According to HSE06, CdSe2O5 in C2/c has a calculated minimum direct band gap of 4.70 eV and a calculated SOC-corrected band gap of 4.55 eV.
According to r2SCAN+U, vanadium oxydifluoride (VOF2) in P1 has a calculated minimum direct band gap of 1.57 eV.
At the GW (G0W0@r2SCAN) level, ordered SiSe1.5S0.5 in Cm shows a calculated minimum direct band gap of 4.07 eV, a QP weight at the VBM of 0.78, a quasiparticle residue at the bottom of the conduction band of 0.80, a calculated SOC-corrected band gap of 3.81 eV and a calculated direct gap E_g,dir with spin-orbit coupling included of 4.07 eV.
According to HSE06, Ca5TeSe4 in I4/m has a calculated minimum direct band gap of 3.30 eV, a calculated SOC-corrected band gap of 2.58 eV and a calculated direct gap E_g,dir with spin-orbit coupling included of 3.12 eV.